Computed values

Compound, Symmetry, Case, Functional, Remark, Result
SnScN2, "P4/mmm, No. 123", -, TM, -, enthalpy of formation -0.73 eV per atom
VS2 (vanadium disulfide), "R3m, No. 160", under an applied pressure of 0.5 GPa, r2SCAN meta-GGA, -, net magnetization 0.32 μ_B/atom
Co2LaB2, "I4/mmm, No. 139", -, RPA@r2SCAN, -, enthalpy of formation -0.38 eV per atom
Cd2Mn, "P4/mmm, No. 123", -, HSE06 hybrid DFT, not the ground state, calculated VBM–CBM gap 0.00 eV
In5Te6, "C2/m, No. 12", -, PET-OMAD-S (machine-learned potential), without LO-TO splitting, ω_max(Γ) 142 cm⁻¹
Al2Hf2C3, "C2/m, No. 12", lattice fixed to that of Hf2V2C3, vdW-DF3-opt1, -, calculated VBM–CBM gap 0.00 eV
C4H5ClN2O4, "P21/c, No. 14", under an applied pressure of 4.5 GPa, r2SCAN+D3(BJ), doubtful, directionally averaged hole effective mass (harmonic mean) 5.467 m_0
ZrScP2, "P4/mmm, No. 123", -, OFR2, -, cell volume per atom 18.3 Å³ per atom
Co3Sr, "R-3m, No. 166", lattice fixed to that of SrCu3, HSE12s, -, net magnetization 1.41 μ_B/atom
CaSr2NSb, "Imma, No. 74", -, HSE06 hybrid DFT, doubtful: it includes the strain energy of another functional's geometry, enthalpy of formation -1.04 eV per atom
Ta5TiGe3, "R3, No. 146", -, r2SCAN meta-GGA, -, calculated VBM–CBM gap 0.00 eV
Ni2AgIO6, "R3, No. 146", under biaxial strain of -2% in the (0001) plane, HSE06 hybrid DFT, not the ground state, unit-cell edge length a 5.156 angstrom; c-axis length 14.80 angstrom; mass per unit volume 6.554 g/cm³; average nearest-neighbor distance ⟨d_NN⟩ 1.945 angstrom; smallest first-neighbour distance of nickel 1.987 angstrom; longest Ni–X distance (X = first-shell neighbor) 2.228 angstrom
Ta2PbKO6, "Fm-3m, No. 225", uniaxial strain ε = +2% along [110], DFT (PBEsol), -, calculated VBM–CBM gap 0.00 eV
Ga4V, "Im-3m, No. 229", -, MACE-MPA-0 (machine-learned potential), -, bulk modulus 72 GPa
PtRuW2, "P4/mmm, No. 123", lattice fixed to that of W2RuNi, DFT (PBEsol), -, avg. Fermi velocity v_F 6.943 10⁵ m/s; Hill-averaged shear modulus G_H 230.3 GPa; Hill-averaged Young's modulus 592.1 GPa; elastic stiffness coefficient c11 630.9 GPa; elastic stiffness coefficient c12 407.0 GPa; elastic stiffness coefficient c13 334.6 GPa
AlB2, P6/mmm, -1% uniaxial strain along [1-100], HSE12, -, cell volume per atom 8.3 Å³ per atom